First-principles data

* polar o-ZrO2 with 3.12% of the cations replaced by Be and 1.56% of the O sites left vacant as compensation, in-plane cell vectors of the polar phase's (001) plane scaled by +2% biaxial strain, own orientation of lowest energy, one special quasi-random Zr31BeO63 cell: r2SCAN+rVV10 average AIM (Bader) charge of Be 1.76 e, average AIM (Bader) charge of Zr 2.69 e, average AIM (Bader) charge of O -1.35 e
* antipolar orthorhombic (Pbca) Hf0.5Zr0.5O2 doped with 3.12 cat.% Be, charge-compensated by oxygen vacancies on 1.56% of the O sites, in-plane cell vectors of the polar phase's (111) plane scaled by +2% biaxial strain, own orientation of lowest energy, one special quasi-random Zr16Hf15BeO63 cell: r2SCAN+rVV10 average AIM (Bader) charge of Be 1.76 e, average AIM (Bader) charge of Hf 2.73 e, average AIM (Bader) charge of Zr 2.69 e, average AIM (Bader) charge of O -1.36 e